Task: estimate the r²SCAN with HSE06 band edges result for O vacancy in BaV2O6 [C222] (site 8l at 0.17 0.0 0.7) (remark: further charges may be stable).
Answer: emission FWHM at 300 K for hole capture in charge state +1 0.73 eV

Task: estimate the r²SCAN with HSE06 band edges result for a Zn<sub>Se</sub> center in MgZn<sub>2</sub>Se<sub>3</sub> (magnesium zinc selenide) [Cc] (Wyck. 4a, frac. coords. 0.37 0.24 0.63) (remark: further charges may be stable).
Answer: emission FWHM at 300 K for hole capture in charge state +1 0.44 eV